{"formula": "Fe4B3", "sg": "C2/c", "xc": "DFT (PBEsol)", "mean distance from the Fe site to its 5 nearest neighbours [Å]": 2.109}